DFT results

1. sapphire (Al2O3), gallium-on-aluminum substitution adjacent to an yttrium-on-aluminum substitution (GaAl–YAl), charge -1, spin 1/2, about C1 symmetry, nucleus: O with 2 Al at 1.70 to 1.78 Å and 1 Y at 2.03 Å, 2.39 Å from the atom with the most spin: DD-PBE0 on HSE06 geometries (remark: this charge is never the stable one) ¹⁷O hyperfine coupling (Axx + Ayy + Azz)/3 -79.8 MHz, anisotropic ¹⁷O hyperfine coupling constant b (A∥ = a + 2b) -13.4 MHz, CQ(¹⁷O) -2.65 MHz, net spin within the atom's Voronoi cell 0.097 electrons
2. monoclinic HfO2 in P21/c, C on O's site next to Nb on Hf's site, charge -2, spin 1/2, on the O site with 4 Hf at a mean 2.20 Å, about C1 symmetry, nucleus: O with 3 Hf at 2.12 to 2.22 Å and 1 Nb at 2.22 Å, 2.22 Å from the atom with the most spin: PBEsol on HSE06 geometries ¹⁷O hyperfine coupling (Axx + Ayy + Azz)/3 -2.02 MHz, anisotropic ¹⁷O hyperfine coupling constant b (A∥ = a + 2b) -3.90 MHz, CQ(¹⁷O) -1.04 MHz, net spin within the atom's Voronoi cell 0.038 electrons
3. m-ZrO2, germanium-on-zirconium substitution adjacent to a hafnium-on-zirconium substitution (GeZr–HfZr), charge +1, spin 1/2, about C1 symmetry, nucleus: O with 1 Ge at 1.92 Å, 1 Hf at 2.26 Å and 2 Zr at 2.28 to 2.79 Å, 2.46 Å from the atom with the most spin: PBEsol on HSE06 geometries ¹⁷O hyperfine coupling (Axx + Ayy + Azz)/3 -11.6 MHz, anisotropic ¹⁷O hyperfine coupling constant b (A∥ = a + 2b) -19.8 MHz, CQ(¹⁷O) -4.06 MHz, net spin within the atom's Voronoi cell 0.128 electrons
4. HfZrO4 in Pc, aluminum-on-hafnium substitution adjacent to an aluminum-on-zirconium substitution (AlHf–AlZr), polar orthorhombic phase, Hf and Zr in alternate (001) planes, charge -1, spin 1/2, about C1 symmetry, nucleus: O with 2 Hf at 2.00 to 2.19 Å and 1 Zr at 2.14 Å, 2.69 Å from the atom with the most spin: DD-PBE0 on HSE06 geometries (remark: this charge is never the stable one) ¹⁷O hyperfine coupling (Axx + Ayy + Azz)/3 -9.37 MHz, anisotropic ¹⁷O hyperfine coupling constant b (A∥ = a + 2b) -9.28 MHz, CQ(¹⁷O) 1.78 MHz, net spin within the atom's Voronoi cell 0.052 electrons